An ultrathin sheet of ordered BiBr$_{0.5}$I$_{1.5}$Cl was studied in PET-MAD-S 1.6+D3(BJ) (machine-learned potential), where its ΔE$_{mix}$ vs. isostructural 2D Bi$_{2}$BrI$_{5}$ and 2D Bi$_{2}$BrCl$_{5}$ equals 4.424 meV atom⁻¹.